Calculations on CoPdNi₄Si₁₂ [Cmmm, No. 65] with r²SCAN (remark: doubtful) yield an enthalpy of mixing ΔH_mix from the I4/mmm end members CoNi₂Si₆ and PdNi₂Si₆ of 8.308 meV/atom.